Calculated properties

r2SCAN+rVV10//rev-vdW-DF2 run on RuCp2 adsorbed on Ru(0001) precovered with 10.1 O per nm², 1.59 nm² cell (remark: the same calculation in rev-vdW-DF2 missed its lab check on clean surfaces) finished: Ead (negative = bound) = -1.30 eV, adsorption energy penalty vs. the clean surface (positive = weaker binding) = 0.13 eV
HSE06-D3(BJ)//r2SCAN+rVV10 run on F-covered AlN(0001) having three F atoms for each four uppermost Al, reaction Al(OCH3)2* + F* + CH3OH(g) → Al(OCH3)3* + HF(g) at a top Al atom (originally bonded to 3 N and 3 F), 1.33 nm² cell (remark: not checked against measurements; a state may be metastable; the polar slab has an unscreened field) finished: ΔE_uptake of the ligand = 0.02 eV
RPBE-D3(0) on r2SCAN+rVV10 geometries run on one F atom on free-standing monolayer 1H-MoS2 with O in place of one S of the upper face (remark: r2SCAN+rVV10 missed the one such barrier measured; partly strain, at r2SCAN+rVV10's lattice constant) finished: energy at the highest point of the path through the sheet, relative to an adatom on the pristine sheet = 3.45 eV
r²SCAN run on amorphous ternary oxide containing gallium and zinc in a mole ratio of 1 to 5, Zn atom (bonded to 5 O; 2.83 Å from the defect) at an O vacancy holding two H (charge +2; as one H on metal and a hydroxyl; the missing O was bonded to 1 Ga and 3 Zn; nearest metals Ga at 1.7 Å, Zn at 2.1 Å, Zn at 2.1 Å, Zn at 2.3 Å and Zn at 3.4 Å) (remark: such values missed their lab check; a learned potential made the glass) finished: C_Q(⁶⁷Zn) = -19.8 MHz, quadrupolar asymmetry parameter ηQ = 0.78